Simulation summary

Compound & Functional & Remark & Reaction energy (electronic) [eV] & Gibbs free energy of reaction at 200 °C and 1 bar partial pressure of each gas [eV] & Gibbs free energy of reaction at 300 °C and 1 bar partial pressure of each gas [eV] & Gibbs free energy of reaction at 400 °C and 1 bar partial pressure of each gas [eV] \\
\hline
reaction 1/3 [CuI]3(g) + BH3(g) → Cu(s) + BH2I(g) + 1/2 H2(g) & optB88-vdW//rev-vdW-DF2 & this method missed its lab check, putting depositions too far uphill & -0.53 & -0.59 & -0.60 & -0.61 \\